DFT results

formula, space group, system, theory, remark, initial-state Zr 3d binding-energy shift from the perfect crystal (one atom 2.1 Å from the defect's centre) [eV], initial-state Zr 3d binding-energy shift from the perfect crystal (one atom 2.2 Å from the defect's centre) [eV], initial-state Zr 3d binding-energy shift from the perfect crystal (one atom 4.0 Å from the defect's centre) [eV], initial-state Zr 3d binding-energy shift from the perfect crystal (one atom 4.6 Å from the defect's centre) [eV]
monoclinic ZrO2, "P21/c, #14", "gallium dopant on a zirconium site next to an interstitial fluorine atom, net charge 0, at the O lattice position having 3 Zr atoms 2.05 to 2.16 Å away", DFT-r2SCAN, "such values missed their lab check, which had only other elements", 0.41, 0.42, 0.11, -0.24